{"formula": "Zn3RhZr3Ge2", "sg": "P-62m", "xc": "PET-MAD-S 1.6 (machine-learned potential)", "formation energy [eV/atom]": -0.71}
{"formula": "SnSi2Ge3", "sg": "Cm", "xc": "HSE06", "formation energy [eV/atom]": 0.05}
{"formula": "Zn2MgAs2", "sg": "P-3m1", "xc": "RPA@r²SCAN", "formation energy [eV/atom]": -0.45}
{"formula": "BaSrZn2Sn2", "sg": "P-3m1", "xc": "SG4", "formation energy [eV/atom]": -0.54}
{"formula": "Lu2BaO3", "sg": "P-3m1", "xc": "HSE06", "formation energy [eV/atom]": -2.74}
{"formula": "Ca2IrSi", "sg": "Amm2", "xc": "LDA+SOC", "remark": "doubtful: it includes the strain energy of another functional's geometry", "formation energy [eV/atom]": -0.57}
{"formula": "Pd2Au2Zn", "sg": "I4/mmm", "xc": "PET-OMat-S (machine-learned potential)", "formation energy [eV/atom]": -0.31}
{"formula": "SnAg4Pt", "sg": "C2/m", "xc": "HSE06", "formation energy [eV/atom]": -0.09}
{"formula": "NbTaAl2Se8", "sg": "Immm", "xc": "SevenNet-l3i5 (machine-learned potential)", "formation energy [eV/atom]": -0.62}
{"formula": "NaLiHg2I6", "sg": "Cm", "xc": "PBEsol", "formation energy [eV/atom]": -0.84}
{"formula": "MgTi2Rh3", "sg": "P4/mmm", "xc": "r2SCAN", "formation energy [eV/atom]": -0.83}
{"formula": "SnVS2Se2", "sg": "P-3m1", "xc": "LDA", "formation energy [eV/atom]": -0.56}
{"formula": "LaIr5Al2", "sg": "I4/mmm", "xc": "r2SCAN", "formation energy [eV/atom]": -0.57}
{"formula": "Al2AgKS4", "sg": "I-42m", "xc": "HSE06", "formation energy [eV/atom]": -1.04}
{"formula": "CuSr2Si", "sg": "Amm2", "xc": "MACE-MPA-0 (machine-learned potential)", "formation energy [eV/atom]": -0.27}
{"formula": "Tl2PtBr5Cl", "sg": "I4mm", "xc": "SevenNet-0 (machine-learned potential)", "formation energy [eV/atom]": -0.74}